{"compound": "H-terminated Ge(100)-(2×1) (one H per dimer atom)", "system": "etch step (*Ge)2(*GeH)Ge(CH3) + HCl(g) → (*Ge)2GeCl(CH3) + *GeH2 (HCl breaking the Ge-Ge dimer bond), 1.28 nm² cell", "method": "r2SCAN+rVV10", "Ge-Cl distance at the transition state (a bond that the reaction forms) [Å]": 3.23, "Ge-H distance at the transition state (a bond that the reaction forms) [Å]": 1.78, "Cl-H distance at the transition state (a bond that the reaction breaks) [Å]": 1.92, "Ge-Ge distance at the transition state (a bond that the reaction breaks) [Å]": 3.09, "lower bound on the transition state's imaginary frequency [cm-1]": 646}